Computed values

With DFT-PBEsol, we obtain for Co3Pt4Cu5 (P3m1) (on the lattice of Co3Ag4Cu5) a B_0 of 187 GPa.
With optPBE-vdW, we obtain for monoclinic lithium orthoniobate (Li3NbO4) (C2/m) a B_0 of 95 GPa.
With DFT (LDA), we obtain for tetragonal AuZn2Ag (P4/mmm) a B_0 of 157 GPa.
Calculations on trigonal PbIr2S6 (P-31m) with DFT-PBEsol yield a B_0 of 78 GPa.
Calculations on triclinic C16H4F6P2Se2 (P-1) with rVV10 yield a B_0 of 16 GPa.
With DFT-PBEsol, we obtain for InAlPSb (P3m1) a B_0 of 56 GPa.
Calculations on hexagonal HgScAu (P63/mmc) with MACE-MPA-0 (machine-learned potential) yield a B_0 of 85 GPa.
Calculations on tetragonal VAu6Cu (P4/mmm) with MACE-MPA-0 (machine-learned potential) yield a B_0 of 128 GPa.
With SevenNet-0 (machine-learned potential), we obtain for rhombohedral Nb4W2CoCu (R-3m) a B_0 of 209 GPa.
Calculations on orthorhombic Ca2Ni2Al (Immm) with MACE-MPA-0 (machine-learned potential) yield a B_0 of 45 GPa.
Calculations on tetragonal Pt9AuSn2 (P4/mmm) with PET-OMat-S (machine-learned potential) yield a B_0 of 196 GPa.
With PET-OMat-S (machine-learned potential), we obtain for NiAs-type platinum monobismuthide a B_0 of 107 GPa.
With DFT-PBEsol, we obtain for Sr2RhCoN (P4/mmm) a B_0 of 70 GPa.
Calculations on orthorhombic Al5SeS4 (Immm) with DFT-PBEsol yield a B_0 of 74 GPa.
With DFT (r2SCAN), we obtain for trigonal Pd2SbTe3 (P-3m1) a B_0 of 59 GPa.
Calculations on tetragonal Sc3Ir2Zn (P4/mmm) (using the Sc3Co2Zn cell parameters) with PET-OMat-S (machine-learned potential) yield a B_0 of 158 GPa.
With hybrid DFT (HSE06), we obtain for hexagonal Zr2Sn (P63/mmc) (using the Ti2Sn cell parameters) a B_0 of 241 GPa.
Calculations on triclinic C20H16Cl4Cu4As4 (P-1) with rVV10 yield a B_0 of 13 GPa.
With MACE-MPA-0 (machine-learned potential), we obtain for cubic NiAg7 (Fm-3m) a B_0 of 91 GPa.
With MACE-MPA-0 (machine-learned potential), we obtain for TaTi5Fe4Cu2 (I4/mmm) a B_0 of 152 GPa.
With PET-MAD-S 1.6 (machine-learned potential), we obtain for monoclinic Mg2CdAuZn4 (Pm) a B_0 of 74 GPa.
With EAM (force field), we obtain for tetragonal FePt4Ni4 (I4/mmm) a B_0 of 201 GPa.
With SevenNet-0 (machine-learned potential), we obtain for hexagonal TiW2 (P63/mmc) a B_0 of 190 GPa.
Calculations on rhombohedral FrCrSe2 (R-3m) with DFT-PBEsol yield a B_0 of 48 GPa.
Calculations on orthorhombic Mn3SnN (Cmcm) with DFT (r2SCAN) (remark: doubtful: it relaxed to a cell whose proportions differ from the given one's by over 8%) yield a B_0 of 49 GPa.
Calculations on orthorhombic Hg2Zn2STe3 (Pmmm) with MACE-MPA-0 (machine-learned potential) yield a B_0 of 44 GPa.
With MACE-MPA-0 (machine-learned potential), we obtain for hexagonal BaSc2Al2O7 (P63/m) (pressure: 4.5 GPa) a B_0 of 143 GPa.
Calculations on tetragonal Mn2Ir4InAl (P4/mmm) with DFT (r2SCAN) yield a B_0 of 220 GPa.
With SevenNet-l3i5 (machine-learned potential), we obtain for orthorhombic CuNi (Pmma) (using the CuPt cell parameters) a B_0 of 55 GPa.
With DFT-PBEsol, we obtain for trigonal cesium tellurite (Cs2TeO3) (P321) a B_0 of 20 GPa.
Calculations on tetragonal FeNiAl2 (P4/mmm) with EAM (force field) yield a B_0 of 89 GPa.
With MACE-MPA-0 (machine-learned potential), we obtain for FeRhO4 (Imm2) a B_0 of 168 GPa.